compound  space group  case  theory  result
cubic GaIn  Pm$\bar{3}$m  -  LDA  volume 22 Å3/atom
Ta2MoGa  Fm-3m  on the lattice of Ta2MoHg  r2SCAN+SOC  density of states at the Fermi level 1.080 states/eV per atom
monoclinic GaAgSeTe  Cc  +1.2% biaxial strain parallel to (001)  HSE06@PBE  computed minimum direct band gap 1.115 eV
tetragonal NiCo$_{5}$W$_{2}$Ti$_{2}$  P4/mmm  -  r²SCAN  total magnetic moment per atom 0.7 μB per atom